At the DFT-r2SCAN level, trigonal SnBi2O6 (P-31c) shows a B_0 of 133 GPa.
At the r²SCAN+rVV10 level, TlTeF5 (Pnma) shows a density of 6.08 g/cm^3, an energy relative to competing phases of -86 meV/atom and a cohesive energy of 3.58 eV/atom.
At the r²SCAN+U level, trigonal GaSc2Fe3O9 (P-3c1) shows a density of 4.80 g/cm^3 and an energy relative to competing phases of 65 meV/atom.
According to r²SCAN+DMFT at 600 K with a fixed double counting, paramagnetic, tetragonal Al8CuPdFe6 (P4/mmm) (double counting: fixed, bands: r2scan, kelvin: 600) has a DMFT spectral gap in the paramagnetic state of 0.0 eV.
According to r²SCAN+rVV10, orthorhombic PtBiS3 (Pnma) has a formation energy from the elements of -0.35 eV/atom.
According to DFT-r2SCAN, the (100) surface of triclinic RhPt5Ca6F24 (P-1) has a γ_surf of 0.48 J/m2.
According to DFT-r2SCAN, monoclinic WIn2O5 (P21) has a net magnetic moment μ of 0.00 μB/atom.
According to DFT-r2SCAN, VPd5Cu2 (P4/mmm) has a B_0 of 179 GPa.
According to r²SCAN+rVV10, orthorhombic CuLaSiTe4 (Ama2) has a density of 5.85 g/cm^3, an energy relative to competing phases of 53 meV/atom and a cohesive energy of 4.02 eV/atom.
At the r²SCAN+rVV10 level, orthorhombic ordered Ge0.5Si0.5Se2 (I222) shows a net magnetic moment μ of 0.00 μB/atom.
At the r²SCAN+rVV10 level, LaMn2 (P4/nmm) shows a maximum local moment m_max of 3.75 μ_B, a saturation magnetization of 0.10 T, a modulus of the electron spin polarization P(E_F) of 20 % and a FM stabilisation energy against the most favourable competing order of -118 meV per magnetic atom.
At the DFT-r2SCAN level, orthorhombic Ga5Si (Cmce) (no spin) shows a formation energy from the elements of 0.04 eV/atom.
At the DFT-r2SCAN level, tetragonal TiBeLi2O4 (I-4) shows a formation energy from the elements of -2.82 eV/atom.
According to r²SCAN+U, the (001) surface of tetragonal FeCuYSrO5 (P4mm) (remark: may be polar) has a γ_surf of 1.37 J/m2.
According to DFT-HSE06, orthorhombic Al2MnBeO6 (Pnma) has a volume per atom of 8.4 Å³ per atom.
According to r²SCAN+rVV10, monoclinic Mo2Au2CoTe5 (P21/m) has a density of 9.21 g/cm^3, an energy relative to competing phases of 69 meV/atom, a cohesive energy of 3.86 eV/atom and a Fermi-level density of states of 0.15 per eV per atom.
At the r²SCAN+U level, orthorhombic Mo2LiO4 (Imma) (remark: not an altermagnet, but too close in energy to one to be ranked) shows a current spin polarization P (maximized over direction) of 0.00 %, a maximum altermagnetic spin splitting of 0.00 eV and a mean altermagnetic band splitting of 0.000 eV.
At the DFT-r2SCAN level, the (102) surface of orthorhombic SnAlPtIrHf2Li2 (I212121) shows a γ_surf of 1.79 J/m2.
At the r²SCAN+rVV10 level, hexagonal Be2CON2 (P63mc) shows a volume per atom of 6.5 Å³ per atom.
According to DFT-r2SCAN, monoclinic MgCuOF2 (Cc) has a maximum local moment m_max of 0.67 μ_B, a saturation magnetization of 0.00 T and a FM stabilisation energy against the most favourable competing order of -5 meV per magnetic atom.
At the DFT-r2SCAN level, Cu4ZnO3 (Pmmm) shows a formation energy from the elements of -0.75 eV/atom.
According to r²SCAN+U, monoclinic W2LaCaO7 (C2/c) has a formation energy from the elements of -2.82 eV/atom.
According to DFT-HSE06, orthorhombic Hf2MgO5 (Cmcm) has a theoretical smallest direct gap of 6.45 eV and a theoretical electronic band gap E_g with SOC included of 6.44 eV.
At the DFT-r2SCAN level, triclinic Sc3CuO6 (P-1) shows a density of 4.28 g/cm^3, an energy relative to competing phases of 82 meV/atom and a cohesive energy of 6.27 eV/atom.